Simulation summary

| Compound | Space group | Case | Functional | Remark | Result |
|---|---|---|---|---|---|
| rock-salt CrN | Fm-3m | -3% uniaxial strain along [111], other dimensions held | DFT (PBE) | not the ground state; doubtful | elastic strain energy 7.585 meV/atom |
| FeGa$_{2}$Te$_{4}$ | P$\bar{4}$2m | +1% (001) biaxial strain | MACE-MPA-0 (machine-learned potential) | - | elastic strain energy 0.868 meV/atom; average in-plane stress (tensile positive) 0.431 GPa |
| AlSc$_{2}$N$_{3}$ | Immm | ε_[001] = +1%, uniaxial | PET-MAD-S 1.6 (machine-learned potential) | - | elastic strain energy 1.432 meV/atom; tension-positive uniaxial stress 4.349 GPa |
| WMoAl$_{10}$ | P312 | [11$\bar{2}$0], [1$\bar{1}$00] shear strain component = +3.38% | EAM (force field) | - | elastic strain energy 1.380 meV/atom; τ 0.781 GPa |
| Zr$_{2}$N$_{2}$O | P1 | uniaxial ε_[001] = -4.5%, ε$_{⊥}$ = 0 | DFT (PBE) | - | elastic strain energy 22.04 meV/atom; tension-positive uniaxial stress -12.02 GPa |
| Ga$_{3}$NAs$_{2}$ | P3m1 | ε_[0001] = +0.5%, uniaxial | MACE-MPA-0 (machine-learned potential) | - | elastic strain energy 0.180 meV/atom; tension-positive uniaxial stress 0.581 GPa |
| Ta3W3N4 | P4mm | +2.25% uniaxial strain along [001] | DFT (PBEsol) | doubtful | elastic strain energy 7.780 meV/atom |
| MnFeTe$_{2}$ | P$\bar{3}$m1 | uniaxial ε_[0001] = +1%, ε$_{⊥}$ = 0 | CHGNet 0.3.0 (machine-learned potential) | - | elastic strain energy 0.580 meV/atom; tension-positive uniaxial stress 0.521 GPa |
| Al2SeS | - | sheet, +3% biaxial strain in its plane | DFT-LDA | - | elastic strain energy 15.74 meV/atom; mean in-plane 2D stress (positive = tensile) 2.819 N/m |
| zinc blende AlP | - | ε_[110] = -4.5%, uniaxial | DFT-LDA | - | elastic strain energy 17.86 meV/atom; tension-positive uniaxial stress -6.460 GPa |
| cubic CsPbF$_{3}$ | - | ε_[111] = -1%, uniaxial | PBE+D3(BJ) | - | elastic strain energy 0.228 meV/atom; tension-positive uniaxial stress -0.307 GPa |
| SiGe | Pmm2 | (001) plane strained biaxially by +2.4%, remaining dimensions unchanged | PET-OMat-S (machine-learned potential) | - | elastic strain energy 12.55 meV/atom; average in-plane stress (tensile positive) 3.663 GPa |
| AgInSTe | I2$_{1}$2$_{1}$2$_{1}$ | uniaxial ε_[010] = -2.25%, ε$_{⊥}$ = 0 | PBE+D3 | - | elastic strain energy 3.193 meV/atom; tension-positive uniaxial stress -1.627 GPa |
| YLiSi | P$\bar{6}$2m | -3.6% (0001) biaxial strain | DFT (PBEsol) | - | elastic strain energy 19.91 meV/atom; average in-plane stress (tensile positive) -4.670 GPa |
| TaMo2ReS8 | Pmm2 | (010)-plane biaxial strain: -0.5% | PET-OMAD-S+D3(BJ) (machine-learned potential) | - | elastic strain energy 0.824 meV/atom; average in-plane stress (tensile positive) -1.550 GPa |
| ZnTe | P6$_{4}$22 | +2.25% (0001) biaxial strain | bond-order (force field) | doubtful: it relaxed to a cell whose proportions differ from the given one's by over 8% | elastic strain energy 5.708 meV/atom; average in-plane stress (tensile positive) 1.598 GPa |
| vacancy-ordered double perovskite Cs$_{2}$SnI$_{6}$ | - | ε_[001] = +1%, uniaxial | DFT-LDA | - | elastic strain energy 0.064 meV/atom; tension-positive uniaxial stress 0.085 GPa |
| SnGeS$_{3}$Se | Ima2 | +1.5% (001) biaxial strain | PET-OMAD-S (machine-learned potential) | - | elastic strain energy 2.656 meV/atom; average in-plane stress (tensile positive) 1.247 GPa |
| Ta3NbN4O4 | Cm | +1% biaxial strain in the (001) plane | r2SCAN meta-GGA | - | elastic strain energy 3.715 meV/atom; average in-plane stress (tensile positive) 4.647 GPa |
| In$_{8}$Te$_{3}$Se$_{3}$S$_{2}$ | P3m1 | ε_[1$\bar{1}$00] = -2.4%, uniaxial | PBE+D3(BJ) | - | elastic strain energy 2.839 meV/atom; tension-positive uniaxial stress -1.219 GPa |
| MgZnSiGeO$_{6}$ | R3 | -1.5% (0001) biaxial strain | PET-OMat-S+D3(BJ) (machine-learned potential) | - | elastic strain energy 6.627 meV/atom; average in-plane stress (tensile positive) -7.609 GPa |
| tetragonal ZrO$_{2}$ | - | +2% (110) biaxial strain | DFT (PBEsol) | - | elastic strain energy 10.03 meV/atom; average in-plane stress (tensile positive) 7.268 GPa |
| InGaAlP$_{3}$ | P3m1 | -1% (0001) biaxial strain | GFN1-xTB (tight binding) | - | elastic strain energy 2.129 meV/atom; average in-plane stress (tensile positive) -1.466 GPa |
| In$_{2}$Ga$_{2}$Sb$_{3}$P | R3m | -1% (0001) biaxial strain | PBE+D3 | - | elastic strain energy 1.845 meV/atom; average in-plane stress (tensile positive) -0.927 GPa |